Crystal & System & Theory & Remark & Al-H separation at the saddle point (bond formed in the reaction) [Å] & r‡(Al-H), shorter of two cleaved bonds [Å] & Al–H distance at the saddle point, longer of two bonds broken by the reaction [Å] & Minimum possible magnitude of the TS imaginary frequency [cm⁻¹] \\
\hline
Al(111) with 3.6 H per nm² on its terrace & etch step *AlH2 + *H → AlH3(g) (the Al is an adatom, and takes H from the terrace), 1.10 nm² cell & r2SCAN+rVV10 & the saddle may be that of another motion & 2.68 & 1.64 & 3.44 & 163 \\